| compound | space group | functional | result |
|---|---|---|---|
| Ba3Sr2 intermetallic | #11 | DFT (r2SCAN) | mean Bader charge (Ba) 0.17 e; mean Bader charge (Sr) -0.25 e |
| Y8P3Te3Se | R-3m | r2SCAN+rVV10 | mean Bader charge (Y) 1.59 e; mean Bader charge (P) -2.21 e; mean Bader charge (Te) -1.51 e; mean Bader charge (Se) -1.57 e |